{"formula": "bare copper(111)", "case": "reaction [C4H9S]* + Ru(chd)(CO)3 → [C4H9S]Ru(chd)(CO)2* + CO (Ru(chd)(CO)3 = tricarbonyl(1,3-cyclohexadiene)ruthenium) at a full inhibitor layer of butanethiol (bound by BuSH → C4H9S* + ½ H2; 6.1 per nm²), less one molecule per cell,, slab cell with a surface area of 1.48 nm²", "xc": "rev-vdW-DF2//r²SCAN+rVV10", "remark": "not checked against measurements; from a constrained structure, not a true saddle", "transition-state energy (relative to the separated reactants) [eV]": 2.92, "activation barrier (from the adsorbed state) [eV]": 3.41}
{"formula": "clean TiN(100) surface", "case": "reaction Si2Cl6 → SiCl3* + SiCl3* at a full inhibitor layer of butanethiol (bound by BuSH → C4H9S* + ½ H2; 5.6 per nm²), less one molecule per cell,, slab cell with a surface area of 1.78 nm²", "xc": "optB88-vdW//r²SCAN+rVV10", "remark": "not checked against measurements; from a constrained structure, not a true saddle; the reference layer relaxed to a lower form", "transition-state energy (relative to the separated reactants) [eV]": 2.83, "activation barrier (from the adsorbed state) [eV]": 3.46, "shift of the transition-state energy by the inhibitor (inhibited less uninhibited surface, each at its best site) [eV]": 5.39}
{"formula": "bare Ru(0001)", "case": "reaction Ru(EtCp)(dmpd) → C14H19Ru* + H* (by C-H scission; Ru(EtCp)(dmpd) = (2,4-dimethylpentadienyl)(ethylcyclopentadienyl)ruthenium) at a full inhibitor layer of ethanol (bound by EtOH → C2H5O* + ½ H2; 5.7 per nm²), less one molecule per cell,, 1.57 nm² cell", "xc": "optB88-vdW//r²SCAN+rVV10", "remark": "not checked against measurements; the inhibitors move aside, over an unknown barrier", "transition-state energy (relative to the separated reactants) [eV]": 0.78, "activation barrier (from the adsorbed state) [eV]": 1.57, "shift of the transition-state energy by the inhibitor (inhibited less uninhibited surface, each at its best site) [eV]": 1.83, "reaction energy (from the separated reactants to the adsorbed products) [eV]": -0.12}
{"formula": "amorphous HfO2 with 6.7 OH per nm²", "case": "reaction O-H* + Hf(OiPr)4 → O-Hf(OiPr)3* + iPrOH (Hf(OiPr)4 = tetraisopropoxohafnium) at a full inhibitor layer of (dimethylamino)trimethylsilane (bound by SiMe3(NMe2) + H* → SiC3H9* + C2H7N; 2.5 per nm²), less one molecule per cell,, 1.19 nm² cell", "xc": "ωB97M-V//r²SCAN+rVV10", "remark": "not checked against measurements; one patch of a glass that a learned potential made", "transition-state energy (relative to the separated reactants) [eV]": -1.35, "activation barrier (from the adsorbed state) [eV]": 0.03, "shift of the transition-state energy by the inhibitor (inhibited less uninhibited surface, each at its best site) [eV]": 1.40, "reaction energy (from the separated reactants to the adsorbed products) [eV]": -1.63, "reaction energy (from the separated reactants to the separated products) [eV]": -0.92}
{"formula": "amorphous SiO₂ with 4.1 OH/nm²", "case": "reaction O-H* + TiBr4 → O-TiBr3* + HBr at a full inhibitor layer of (dimethylamino)trimethylsilane (bound by SiMe3(NMe2) + H* → SiC3H9* + C2H7N; 2.8 per nm²), less one molecule per cell,, slab cell with a surface area of 1.45 nm²", "xc": "r²SCAN+rVV10", "remark": "not checked against measurements; one patch of a glass that a learned potential made; the slab has a lower form", "transition-state energy (relative to the separated reactants) [eV]": 0.32, "activation barrier (from the adsorbed state) [eV]": 0.82, "shift of the transition-state energy by the inhibitor (inhibited less uninhibited surface, each at its best site) [eV]": 0.55, "reaction energy (from the separated reactants to the adsorbed products) [eV]": -0.11, "reaction energy (from the separated reactants to the separated products) [eV]": 0.24}
{"formula": "bare W(110)", "case": "reaction MoCl5 → MoCl4* + Cl* at a full inhibitor layer of CF3C2H4SH (bound by CF3C2H4SH → C3H4SF3* + ½ H2; 6.1 per nm²), 1.48 nm² cell", "xc": "r²SCAN+rVV10", "remark": "not checked against measurements; an inhibitor lifts off the surface, over an unknown barrier; includes a rearrangement of the surface; the inhibitors move aside, over an unknown barrier; the top may be a constrained point on the way into the layer", "transition-state energy (relative to the separated reactants) [eV]": 3.26, "shift of the transition-state energy by the inhibitor (inhibited less uninhibited surface, each at its best site) [eV]": 10.02}
{"formula": "pristine cubic TaN(100), distorted", "case": "reaction HfCp(OMe)3 → C8H13HfO3* + H* (by C-H scission, with the H going to the surface's N; HfCp(OMe)3 = (cyclopentadienyl)trimethoxohafnium), slab cell with a surface area of 1.54 nm²", "xc": "optB88-vdW//r²SCAN+rVV10", "remark": "r2SCAN+rVV10 missed its lab check on barriers; a structure isn't fully relaxed; its electronic state is in doubt; the ideal slab's distortion is peculiar to this cell", "transition-state energy (relative to the separated reactants) [eV]": -2.76}
{"formula": "amorphous-like RuO₂ layer on Ru(0001) with 3.8 surface OH per nm² (modelling Ru's native oxide)", "case": "reaction O-H* + Mo(NtBu)2(NMe2)2 → O-Mo(NtBu)(NHtBu)(NMe2)2* (Mo(NtBu)2(NMe2)2 = bis(tert-butylimido)bis(dimethylamido)molybdenum), slab cell with a surface area of 1.57 nm²", "xc": "r²SCAN+rVV10", "remark": "this method missed its lab check on barriers; a structure isn't fully relaxed; its electronic state is in doubt; one patch of a glass that a learned potential made", "transition-state energy (relative to the separated reactants) [eV]": -2.33}
{"formula": "bare molybdenum(110)", "case": "reaction C4H10O3P* + H2 → BuPO3H2 + H* at a full inhibitor layer of butylphosphonic acid (bound by BuPO3H2 → PC4H10O3* + ½ H2; 5.9 per nm²), slab cell with a surface area of 1.54 nm²", "xc": "r²SCAN+rVV10", "remark": "this method missed its lab check on layers' densities and losses; a higher saddle may lie on the way; a lower path may exist; other bonds change too", "transition-state energy (relative to the separated reactants) [eV]": 1.08, "largest barrier from a minimum on the path itself [eV]": 1.59}
{"formula": "amorphous Al₂O₃ with 7.2 OH/nm²", "case": "reaction O-[C8H11O2Si]* + MoO2Cl2 → O-MoOCl2(O[C8H11O2Si])* at a full inhibitor layer of trimethoxy(phenyl)silane (bound by SiPh(OMe)3 + H* → SiC8H11O2* + CH4O; 1.8 per nm²), slab cell with a surface area of 1.11 nm²", "xc": "optB88-vdW//r²SCAN+rVV10", "remark": "not checked against measurements; a higher saddle may lie on the way; an unconfirmed saddle; one patch of a glass that a learned potential made; the slab has a lower form", "transition-state energy (relative to the separated reactants) [eV]": -0.57, "activation barrier (from the adsorbed state) [eV]": 0.25}